Calculated properties

Crystal  System  Functional  Remark  net Ir GPC at 300 °C [atoms/nm²]
thermally activated ALD of Ir on iridium (211) with an Ir(hexafluoroacetylacetonato)(CO)2 half-cycle followed by the Si2H6 half-cycle  doses: 10 Pa for 2 s then 100 Pa for 10 s, with 5 s purges, hfac: hexafluoroacetylacetonate  a mean-field microkinetic model on rev-vdW-DF2 (worse than guessing on published processes)  this model missed its lab check; every site acts as a step edge in the model; the precursor already loosens a ligand as it lands; the model has no sink for the precursor's carbon, so any that stays limits growth; no growth of Ir, with solid Ir3Si5 favoured; that may be false, as this functional puts deposition too far uphill  0.00